DFT (r2SCAN) predicts that zincblende magnesium selenide in F-43m, cubic has a m_h* (Fröhlich model) of 1.5 m0 and a Frohlich mass (electron) of 0.22 m0.